Calculated properties

Q: What does RPBE give for Mg at the Σ11 (113)[11̄0] symmetric tilt grain boundary of fcc Ir (solute coverage of one atom per 0.86 nm²) (remark: the same calculation in r2SCAN missed its lab check)?
A: The segregation energy from a substitutional site in bulk Ir (negative if bound) (most stable site) is -0.24 eV.